Crystal & Symmetry & Case & Functional & Result \\
\hline
Ag$_6$ZnGa & P4/mmm & neutral point defect H$_\text{i}$, 32-atom simulation cell & HSE06 & DOS within ~0.4 eV of E$_F$ 0.229 states/eV per atom \\
K$_3$InBr$_4$ & I4/mmm & - & r2SCAN & formation energy from the elements -1.76 eV/atom \\
MgCo$_4$Ga$_3$ & R$\bar{3}$m & - & r2SCAN & DOS within ~0.4 eV of E$_F$ 0.370 states/eV per atom \\
CsRb$_2$MgBr$_5$(100) surface & Immm & 5.2 Å thick film & r2SCAN & E$_{surf}$ 0.15 J/m² \\